[LDA] ordered Cd0.5Hg0.5S0.5Te0.5 [Pmm2, #25] (remark: without LO-TO splitting): top zone-centre optical mode = 247 cm-1